First-principles data

compound	symmetry	case	functional	remark	result
Cs₂AsF₅	I4mm	(100) surface, 6.6 Å slab	r2SCAN meta-GGA	-	surface energy σ 0.18 J/m^2
ScHfIr₂	-	(100) thin film, ≈9-Å-thick layer, film plane {110} in the underlying cubic frame, outermost Ir exchanged for Pt	DFT (PBEsol)	-	calculated energy gap 0.00 eV
UReB₄	Cmmm	-	SevenNet-0 (machine-learned potential)	-	formation enthalpy -0.57 eV per atom
LaZnAl₂Si	I4mm	Sr_La defect, 1-in-9 replacement	mBEEF	doubtful: it includes the strain energy of another functional's geometry	substitutional energy 0.80 eV
BaPdGa	-	(110) film, about 10 Å thick (on the ordered crystal's own axes), with Sr for the outermost Ba	HSE06 hybrid DFT	-	work function 2.49 eV
nickel(II) selenate	Cmcm	Nb_Se defect, 1-in-6 replacement	DFT (PBEsol)	-	substitutional energy -6.14 eV
B2 cobalt monoaluminide	Pm3̄m	Ni_Co defect, 1-in-16 replacement	DFT-LDA	-	density of states within about 0.4 eV of the Fermi energy 0.538 states/eV per atom
In2MnZr2S6	C2/m	(010) surface, 16.3 Å film	r2SCAN+rVV10	not the ground state	ionization potential (IP) 5.16 eV
Ca₂RhPt₃Sn₄	P4̄m2	Va_Sn (q = 0) defect (site 1 of 3), 30-atom simulation cell	DFT (PBEsol)	-	density of states within about 0.4 eV of the Fermi energy 0.518 states/eV per atom
Ca₂AgO₆I	R3	Liᵢ (q = 0) defect, 30-atom cell, μi = μi(pure element)	DFT-LDA	doubtful: it includes the strain energy of another functional's geometry	E_form -1.88 eV
ordered Rb₀.₈K₀.₂F	I4/m	(100) surface, 8.8 Å slab	SCAN+rVV10	-	calculated energy gap 5.37 eV
CoFCl	P2₁/m	two-dimensional (2D) nanosheet, number of layers: 2	HSE06 hybrid DFT	-	me* 7.45 m_0
SrCu	Pnma	neutral Sr interstitial, 32-atom cell, Sr-rich	r2SCAN+SOC	doubtful: it includes the strain energy of another functional's geometry	E_form 2.03 eV
ordered In₀.₈Ga₀.₂As	Cm	Ga_In (q = 0) defect (site 1 of 4), 30-atom cell, μi = μi(pure element)	r2SCAN+rVV10	doubtful: it includes the strain energy of another functional's geometry	E_form -0.03 eV
InAl2As3	P1	neutral As vacancy (site 4 of 6), 24-atom cell, from the pure elements	TPSS	doubtful: it includes the strain energy of another functional's geometry	E_form 2.34 eV
Tl₂RuCl₂Br₄	C2/m	(001) surface, 5.8 Å slab	BLYP+SOC	doubtful: it includes the strain energy of another functional's geometry	surface energy σ -0.01 J/m^2